Computed values

chromium molybdenum oxide CrMo2O6 (space group P21/c, No. 14) by GGA-PBE → density 5.79 g/cm³, energy above competing phases 31 meV/atom, cohesive energy 5.87 eV/atom, states at Fermi level 0.29 per eV per atom
potassium copper sulfide K2Cu8S7 (space group I-4m2, No. 119) by r²SCAN → density 4.44 g/cm³, cohesive energy 3.67 eV/atom, states at Fermi level 0.619 per eV per atom
LuHfFe4 intermetallic (space group F-43m, No. 216) by r²SCAN → density 10.65 g/cm³, energy above competing phases -4 meV/atom, cohesive energy 5.05 eV/atom, states at Fermi level 0.27 per eV per atom
potassium magnesium chromium fluoride K2MgCrF6 (space group Cmmm, No. 65) by r2SCAN+U → density 3.28 g/cm³